According to r2SCAN+rVV10, YRh2 (110)/Sr2GeSe4 (100) (remark: this method failed a lab check: work of separation) has a work of separation of 2.02 J/m².

According to r2SCAN+rVV10, PtSe2 (0001)/AgInO2 (01-12) (remark: this method failed a lab check: work of separation) has a work of separation of 0.587 J/m².

According to r2SCAN+rVV10, Cd (0001)/Au (111) has a work of separation of 1.85 J/m², a shortest distance across of 3.00 Å and a contact potential of -1.31 eV.

At the r2SCAN+rVV10 level, Pnma Ni2Ge(100) on R-3m KLaO2(10-14) (remark: this method failed a lab check: work of separation) shows a work of separation of 1.32 J/m².